Simulation summary

HSE06 hybrid DFT gives the (001) surface of NaRhF6 (Fm-3m) (8.3 Å film) an ionization energy of 9.55 eV. HSE06 hybrid DFT predicts that the (100) surface of Na2AgPO4 (I-42m, no. 121) (12.1 Å film) has an ionization energy of 5.68 eV. DFT (PBEsol) gives a freestanding sheet of ZnPS3 an ionization energy of 6.36 eV. HSE06+D3 gives a freestanding sheet of HgPF6Br (P1, no. 1) (1 layer) (remark: doubtful) an ionization energy of 11.11 eV. r2SCAN+D4 predicts that the (010) surface of Ga3N2P (Cmc21, no. 36) (8.8 Å film) has an ionization energy of 5.61 eV. SG4 gives the (100) surface of ordered Mg0.4Cd0.6S0.6Se0.4 (Imm2, no. 44) (8.3 Å film) an ionization energy of 5.75 eV. HSE12 gives a sheet of ZrTi3Se8 an ionization energy of 5.72 eV. HLE17 gives the (110) surface of GaAl2As3 (Cmc21) (12.0 Å film) an ionization energy of 6.56 eV. DFT-LDA predicts that a freestanding sheet of SiTe (silicon monotelluride) (C2, no. 5) (1 layer) has an ionization energy of 4.22 eV. N12 predicts that the (100) surface of La3NOS2 (C2/m, no. 12) (7.8 Å film) has an ionization energy of 3.64 eV. sX-LDA predicts that a (100) surface slab of BaZrN2 (about 10 Å thick, with Ca for the outermost Ba) has an ionization energy of 3.70 eV. r2SCAN meta-GGA predicts that the (11-20) surface of KClF6 (R-3) (3.7 Å film) has an ionization energy of 8.42 eV. HSE06 hybrid DFT predicts that the (100) surface of TiMnO4 (I-4m2, no. 119) (5.6 Å film) has an ionization energy of 7.40 eV. DFT-LDA gives the (010) surface of BiNbO4 (bismuth orthoniobate) (C2/c, no. 15) (11.2 Å film) an ionization energy of 7.68 eV. rSCAN predicts that the (11-20) surface of SrHgO2 (R-3m, no. 166) (11.5 Å film) has an ionization energy of 4.65 eV. r2SCAN meta-GGA predicts that the (11-20) surface of Li2YO6I (R-3, no. 148) (5.1 Å film) has an ionization energy of 6.28 eV. r2SCAN+rVV10 predicts that a sheet of InNbO3 has an ionization energy of 5.91 eV. HISS predicts that the (10-10) surface of Ra2SrPo3 (P-3m1, no. 164) (8.7 Å film) has an ionization energy of 4.80 eV. r2SCAN+D3(BJ) predicts that the (010) surface of double perovskite MgLa2ZrO6 (8.6 Å film) has an ionization energy of 5.82 eV. vdW-DF3-opt1 gives the (11-20) surface of BiInO3 (bismuth indate) (R3c, no. 161) (11.7 Å film) an ionization energy of 6.33 eV. vdW-DF-cx gives a (100) surface slab of SrS3 (strontium trisulfide) (about 13 Å thick, with Te for the outermost S) an ionization energy of 5.22 eV. GAM predicts that the (100) surface of Cd2Zn3Se5 (I-4m2) (8.2 Å film) has an ionization energy of 5.59 eV. DFT-LDA gives a (001) surface slab of RbNaMgO2 (about 9 Å thick (on the ordered crystal's own axes)) an ionization energy of 3.72 eV. optB88-vdW gives the (100) surface of SnHg3S4 (I-42m, no. 121) (6.0 Å film) an ionization energy of 5.60 eV.